CuAu-type NbIr, substitutional nickel impurity at the iridium site (NiIr), sublattice concentration 1/16 by HSEsol -> density of states within about 0.4 eV of the Fermi level 0.613 states/eV per atom
trigonal NiAu₂Sb₆ [P3̄1m, #162], neutral xenon in an interstitial position (Xeᵢ), supercell size: 27 atoms, reference: pure elements by HSE (remark: doubtful: it includes the strain energy of another functional's geometry) -> defect formation energy 3.37 eV
Ir2Sn3 [C2/c] by r²SCAN -> shortest distance between two atoms 2.611 Å
Cd4Zn2S3Te3 [P3m1], Ga substituting for Cd (site 2 of 4), 1 in 12 by MS0 (remark: doubtful: it includes the strain energy of another functional's geometry) -> substitution energy 1.14 eV
monoclinic ZrTiSb₂ [P2₁, #4], (001) facet, 11.0 Å slab by DFT-LDA -> density of states within about 0.2 eV of the Fermi level 0.688 states/eV per atom
tetragonal Hf₄Pd [I4/mmm, #139], (110) facet, 6.8 Å slab by MACE-MPA-0 (machine-learned potential) -> surface energy 1.67 J/m2
trigonal Ta₂NbB₆ [P3̄1m, #162], substitutional lead impurity at the tantalum site (PbTa), sublattice concentration 1/6 by DFT-LDA (remark: doubtful: it includes the strain energy of another functional's geometry) -> substitution energy 8.15 eV
orthorhombic Hf₃ZrTi₂Ge₃ [Amm2, #38] by SG4 (remark: doubtful: it includes the strain energy of another functional's geometry) -> energy of formation -0.76 eV/atom
monoclinic Al₆N₃P₂As [Pm, #6], substitutional tellurium impurity at the arsenic site (TeAs), sublattice concentration 1/4 by r2SCAN+D3(BJ) -> substitution energy 1.57 eV
cementite-type Cr₃C, (001) facet, 4.5 Å slab by HSE -> work function 4.66 eV
orthorhombic RbAu₂PSe₄ [I222, #23], (010) facet, 12.0 Å slab by r²SCAN -> ionization energy 5.38 eV
orthorhombic In₂Ga₂TeS₃ [Fmm2, #42] by MACE-MPA-0 (machine-learned potential) -> highest zone-centre vibration of the computed cell 336.0 cm⁻¹
AsSe2, neutral As vacancy in a sheet, 30-atom cell by GGA-PBEsol -> work function 5.16 eV
tetragonal Co₂WSi₂ [I4/mmm, #139], substitutional niobium impurity at the tungsten site (NbW), sublattice concentration 1/5 by HSE -> substitution energy -2.44 eV
Heusler NbRu₂Al by r2SCAN+SOC -> density of states within about 0.4 eV of the Fermi level 0.072 states/eV per atom
tetragonal Sr₃CaS₄ [P4/mmm, #123], (110) facet, 5.9 Å slab by MACE-MPA-0 (machine-learned potential) -> surface energy 0.39 J/m2